Computed values

Calculations on the reaction Ru(tmm)(CO)3 → Ru(tmm)(CO)2* + CO (Ru(tmm)(CO)3 = tricarbonyl(trimethylenemethane)ruthenium) at a full inhibitor layer of (dimethylamino)dimethyl(octyl)silane (bound by SiMe2(nOct)(NMe2) + H* → SiC10H23* + C2H7N; 2.8 per nm²), less one molecule per cell, on amorphous SiO2 with 4.1 OH/nm² (1.45 nm² supercell) with r²SCAN+rVV10 (remark: an unconfirmed saddle; one patch of a glass that a learned potential made; the reference layer relaxed to a lower form; the slab has a lower form) yield a reacting Ru-O distance at the transition state of 2.76 Å and a reacting Ru-C distance at the transition state of 2.81 Å.